Computed values

amorphous Si3N4 with 4.3 NH2 and 4.3 NH per 100 Å² of surface, TiBr4 adsorbed, 1.16 nm² cell | transition-state theory on r²SCAN+rVV10 (remark: not checked against measurements; includes a surface proton's move; one patch of a glass that a learned potential made; the slab has a lower form) | Arrhenius activation energy of molecular desorption (250 °C) 1.65 eV | log10 of the prefactor of molecular desorption in s⁻¹ (250 °C) 17.7 | log10 of the rate constant of molecular desorption in s⁻¹ (150 °C) -1.9 | log10 of the rate constant of molecular desorption in s⁻¹ (250 °C) 1.9 | log10 of the rate constant of molecular desorption in s⁻¹ (350 °C) 4.4 | log10 of the rate constant of molecular desorption in s⁻¹ (450 °C) 6.2
OH-terminated amorphous Al2O3 (7.2 groups/nm²) bearing Ru(dmbd)(CO)2* formed from Ru(dmbd)(CO)3 by CO elimination, H2 adsorbed, 1.11 nm² cell | transition-state theory on optB88-vdW//r²SCAN+rVV10 (remark: not checked against measurements; one patch of a glass that a learned potential made; the slab has a lower form) | Arrhenius activation energy of molecular desorption (250 °C) 0.05 eV | log10 of the rate constant of molecular desorption in s⁻¹ (150 °C) 11.9 | log10 of the rate constant of molecular desorption in s⁻¹ (250 °C) 12.1 | log10 of the rate constant of molecular desorption in s⁻¹ (350 °C) 12.1 | log10 of the rate constant of molecular desorption in s⁻¹ (450 °C) 12.2